Simulation summary

[TASK] V_O with added H near the a-Al2O3/a-In3GaZn2O8 interface, within non-crystalline Al2O3, 0.4 Å from interface no. 2 (remark: one site in one model; shallow levels aren't counted; the passivant doesn't stay bonded at the defect; a nearby site is lower; a lower state of another sort isn't counted; includes a wider rearrangement of the stack; its depth differs with its charge): stable charge state at the VBM of amorphous In3GaZn2O8 = 3 e, equilibrium charge state at EF = EC in a-In3GaZn2O8 = 1 e
[TASK] O vacancy in the vicinity of the a-In3GaZn2O8/a-HfO2 interface, distance to interface 1 = 2.5 Å, in a-In3GaZn2O8, nearest neighbors 3 × In, 1 × Zn (remark: one site in one model; shallow levels aren't counted; a lower structure may be missing): stable charge state at the VBM of amorphous In3GaZn2O8 = 2 e, equilibrium charge state at EF = EC in a-In3GaZn2O8 = 0.00 e